Calculated properties

Calculations on Ba2SrCl6 (space group Immm) with HISS yield an electron effective mass of 0.41 m_e.
Calculations on RbLiZnO2 (space group C2/m) with r²SCAN+D4 yield an electron effective mass of 0.36 m_e.
Calculations on BaAu2SnS4 (space group I222) with DFT (PBEsol) yield an electron effective mass of 0.40 m_e.
Calculations on a sheet of Y2CI2 (space group P-3m1) (3 layers) with optB88-vdW yield an electron effective mass of 0.32 m_e.